optPBE-vdW gives TiMoS3Se (P3m1) an enthalpy of formation of -1.08 eV/atom.
r2SCAN+rVV10 predicts that Mo3Bi (Pm-3n) has an enthalpy of formation of 0.51 eV/atom.
N12 predicts that Fr2NaGaCl5F (I4mm) (remark: doubtful: it includes the strain energy of another functional's geometry) has an E_mix (ref. Fr2NaGaF6 and Fr2NaGaCl6, both Fm-3m) of 14.53 meV/atom.
DSH predicts that ScAg2InO4 (P-3m1) has a theoretical bandgap energy of 2.91 eV.